{"compound": "Cd2Zn3S5", "space_group": "Cm", "system": "Sb substituting for S (next to 4 Zn), 1 in 15", "method": "DFT-LDA", "remark": "doubtful", "net spin moment of the cell [μB]": 0.274, "largest spin moment on one atom [μB]": 0.108}
{"compound": "Y2MnNiO6", "space_group": "C2/m", "system": "neutral Mn-on-Y antisite, 40-atom cell", "method": "GAM", "net spin moment of the cell [μB]": 24, "largest spin moment on one atom [μB]": 3.835}